Simulation summary

Calculations on ordered SnS₁.₇₅Se₀.₂₅ (Pm) with r2SCAN+rVV10 yield a hole mass (harmonic mean over directions) of 0.728 m_e. With DFT (LDA), we obtain for F₄GaNa (R3̄m) (remark: doubtful) a hole mass (harmonic mean over directions) of 3.521 m_e.